Calculated properties

1. AuBaGeZn$_2$ [I4mm]: r²SCAN volume 22 Å³/atom
2. HgO$_2$Pu$_2$ [I4/mmm]: r²SCAN unscreened free-carrier plasma energy ħω_p 2.09 eV, energy of the lowest-lying plasmon 13.96 eV, negative of the ratio of the real to the imaginary part of the permittivity at 633 nm 0.44, total solar absorptance of an opaque surface 52 %, T$_{vis}$ of a 10 nm film 58 %, mean interband ε″ (800–2500 nm) 24
3. V(PO4)(OH) [P-1]: r²SCAN+U H–O nearest-neighbor distance 0.98 Å, P–O nearest-neighbor distance 1.52 Å, V–O nearest-neighbor distance 1.87 Å
4. Bi$_2$MgNi$_2$Ti [I$\bar{4}$2d]: r²SCAN with spin–orbit coupling SOC-induced split-off energy of the valence band 0.18 eV, valence-band spin-splitting energy 9 meV, linear spin-splitting coefficient for holes 0.19 eV Å, conduction-electron spin splitting 25 meV
5. BeSiSb2 [I-42d]: r²SCAN+rVV10 enthalpy of formation 0.0 eV atom⁻¹
6. KMnSbSe$_3$ [P2$_1$/m]: r²SCAN+rVV10 enthalpy of formation -0.8 eV atom⁻¹
7. Zr2ON2 [Cm]: r²SCAN Zr–N nearest-neighbor distance 2.08 Å, Zr–O nearest-neighbor distance 2.09 Å
8. AsHRb$_2$Zn [P2$_1$/m]: HSE calculated E$_{gap}$ 2.3 eV
9. CuHf$_2$Si [P2$_1$/m]: r²SCAN ⟨q$_{Bader}$⟩(Hf) 1.47 e, ⟨q$_{Bader}$⟩(Cu) -1.44 e, ⟨q$_{Bader}$⟩(Si) -1.51 e
10. CaAu10Ga2 [Fmmm]: r²SCAN gold 5d occupation number per atom 9.7, gold 5d band centre (filled states only, Fermi level at zero) -4.63 eV, gallium 4s occupation number per atom 1.2, gallium 4s band centre (filled states only, Fermi level at zero) -7.61 eV, gallium 4p occupation number per atom 2.6, gallium 4p band centre (filled states only, Fermi level at zero) -4.57 eV
11. HfZrSeS5 [Pm]: r²SCAN with spin–orbit coupling valence-band spin-splitting energy 2 meV, conduction-electron spin splitting 1 meV, spin-splitting parameter α of the conduction band 0.06 eV Å
12. CuInNiRh [F$\bar{4}$3m]: r²SCAN Ni–Cu nearest-neighbor distance 2.62 Å, Ni–In nearest-neighbor distance 2.62 Å, Rh–Cu nearest-neighbor distance 2.62 Å